Calculations on Ca2RuAu3O6 in C2/m with DFT (r2SCAN) yield a density of states within about 0.4 eV of the Fermi energy of 0.254 states/eV per atom, a spin polarisation in the vicinity of the Fermi level of -11.71 % and a max. atomic spin moment ms of 1.987 Bohr magnetons.

Calculations on Y3Sc3P2As3Sb in Cm with OFR2 yield a density of states within about 0.4 eV of the Fermi energy of 0.135 states/eV per atom.

Calculations on ZnMoF6 in I4/mmm, no. 139 with TASK yield a density of states within about 0.4 eV of the Fermi energy of 0.517 states/eV per atom, a spin polarisation in the vicinity of the Fermi level of 100 % and a max. atomic spin moment ms of 1.872 Bohr magnetons.

With HSEsol, we obtain for TiCoPtZn in I-4m2 a density of states within about 0.4 eV of the Fermi energy of 0.265 states/eV per atom and a max. atomic spin moment ms of 1.769 Bohr magnetons.

With r2SCAN+SOC, we obtain for Ir2Ga5 in C2/c, no. 15 (uniaxial strain ∥ [010]: -1%) a density of states within about 0.4 eV of the Fermi energy of 0.173 states/eV per atom.

With DFT-PBEsol, we obtain for C14 NbCo2 in P63/mmc, no. 194 a density of states within about 0.4 eV of the Fermi energy of 1.468 states/eV per atom, a spin polarisation in the vicinity of the Fermi level of -5.45 % and a max. atomic spin moment ms of 0.497 Bohr magnetons.

Calculations on W4Nb3ReSn4 in Amm2 with DFT-PBEsol yield a density of states within about 0.4 eV of the Fermi energy of 0.567 states/eV per atom.

With rMS-RPBEl, we obtain for TaMoNiAl9 in R3, no. 146 (at 20 GPa) a density of states within about 0.4 eV of the Fermi energy of 0.405 states/eV per atom.

With HSE03, we obtain for MnFe8Ni3 in Pmmm (at 2.5 GPa) a density of states within about 0.4 eV of the Fermi energy of 0.334 states/eV per atom, a spin polarisation in the vicinity of the Fermi level of -25.14 % and a max. atomic spin moment ms of 3.907 Bohr magnetons.

Calculations on Ti3MoSi4C8 in R3m, no. 160 (at 1.5 GPa) with optB88-vdW yield a density of states within about 0.4 eV of the Fermi energy of 0.241 states/eV per atom.

Calculations on V10CuAu in C2/m, no. 12 (+3% shear deformation between [010] and [100]) with WC yield a density of states within about 0.4 eV of the Fermi energy of 1.095 states/eV per atom.

With DFT (LDA), we obtain for Cu2SiSe3 in Cm, no. 8 (Cm ordered phase) a density of states within about 0.4 eV of the Fermi energy of 0.290 states/eV per atom.

Calculations on VSn4S6Se4 in P3m1, no. 156 with LDA (VWN) yield a density of states within about 0.4 eV of the Fermi energy of 0.286 states/eV per atom, a spin polarisation in the vicinity of the Fermi level of 59.12 % and a max. atomic spin moment ms of 1.276 Bohr magnetons.

With DFT (r2SCAN), we obtain for Pd2AuCuSn4 in P-3m1, no. 164 a density of states within about 0.4 eV of the Fermi energy of 0.327 states/eV per atom.

Calculations on Ga3B2SbN3As3 in P31m, no. 157 (at 4.5 GPa) with DFT (LDA) yield a density of states within about 0.4 eV of the Fermi energy of 0.205 states/eV per atom.

With DFT-PBEsol, we obtain for WPd3 in Pm-3m, no. 221 a density of states within about 0.4 eV of the Fermi energy of 1.410 states/eV per atom, a G_VRH of 69.93 GPa, a Hill-averaged Young's modulus of 191.9 GPa, an elastic stiffness constant C11 of 327.9 GPa, an elastic stiffness constant C12 of 210.2 GPa and an elastic stiffness constant C44 of 78.47 GPa.

Calculations on Ti2TaMoC3 in P-1 (+1% biaxial strain in the (010) plane) with DFT-PBEsol yield a density of states within about 0.4 eV of the Fermi energy of 0.431 states/eV per atom, a ΔE vs. the undeformed cell of 3.201 meV/atom and a ⟨σ∥⟩ (tension positive) of 4.390 GPa.

Calculations on HfTa3Nb4 in P4/mmm, no. 123 with GAM yield a density of states within about 0.4 eV of the Fermi energy of 1.492 states/eV per atom.

With DFT (r2SCAN), we obtain for La6SbBi5 in C2/m, no. 12 a density of states within about 0.4 eV of the Fermi energy of 0.120 states/eV per atom.

With DFT (LDA), we obtain for Al3S4 in Fd-3m, no. 227 a density of states within about 0.4 eV of the Fermi energy of 0.235 states/eV per atom and an E − E(C2/m) of -22.64 meV/atom.

Calculations on Ti6Fe2Co3Ir in I4mm, no. 107 with DFT-PBEsol yield a density of states within about 0.4 eV of the Fermi energy of 0.896 states/eV per atom, a spin polarisation in the vicinity of the Fermi level of 22.43 % and a max. atomic spin moment ms of 1.022 Bohr magnetons.

Calculations on Cd6SnS3Se4 in Cm, no. 8 with DFT (LDA) yield a density of states within about 0.4 eV of the Fermi energy of 0.083 states/eV per atom.

With rev-vdW-DF2, we obtain for P8Te9 in R-3m, no. 166 a density of states within about 0.4 eV of the Fermi energy of 0.259 states/eV per atom.

Calculations on Ti10B5CSi4 in Pm, no. 6 (uniaxial strain ∥ [100]: +1%) with r2SCAN+D3(BJ) yield a density of states within about 0.4 eV of the Fermi energy of 0.432 states/eV per atom, a ΔE vs. the undeformed cell of 0.585 meV/atom and an axial stress under uniaxial loading (tensile positive) of 1.769 GPa.

Calculations on Fe2Ni9As in P4/mmm (at 5 GPa) with DFT (r2SCAN) yield a density of states within about 0.4 eV of the Fermi energy of 0.657 states/eV per atom, a spin polarisation in the vicinity of the Fermi level of -51.29 % and a max. atomic spin moment ms of 3.176 Bohr magnetons.

Calculations on Mn2CP2O2 in C2/m with r2SCAN+rVV10 yield a density of states within about 0.4 eV of the Fermi energy of 0.317 states/eV per atom and a max. atomic spin moment ms of 3.695 Bohr magnetons.

Calculations on PdAg3Au3In5 in P3m1 with DFT-PBEsol yield a density of states within about 0.4 eV of the Fermi energy of 0.383 states/eV per atom.

Calculations on AgPdAu2In in P3m1, no. 156 with mTASK yield a density of states within about 0.4 eV of the Fermi energy of 0.280 states/eV per atom.

Calculations on TaTi3Al8 in Cm, no. 8 with DFT-PBEsol yield a density of states within about 0.4 eV of the Fermi energy of 0.441 states/eV per atom.

With DFT (r2SCAN), we obtain for Ge7Si6C3 in R3m, no. 160 (at 12 GPa) a density of states within about 0.4 eV of the Fermi energy of 0.118 states/eV per atom.

With DFT (LDA), we obtain for HfVNi4 in Pmmn, no. 59 (keeping the VMoNi4 lattice) a density of states within about 0.4 eV of the Fermi energy of 0.795 states/eV per atom.

Calculations on HfV6P4 in P-6m2 (on the lattice of HfCr6P4) with DFT (LDA) yield a density of states within about 0.4 eV of the Fermi energy of 0.804 states/eV per atom.